Calculated properties

crystal  symmetry  system  functional  H–O bond length at the defect [Å]  H···O distance from the defect H atom to the nearest acceptor it points toward [Å]
anatase TiO2  I41/amd  Y on Ti's site next to interstitial H, charge 0, C1 but nearly Cs symmetry  HSE06 at r²SCAN's lattice  0.968  2.068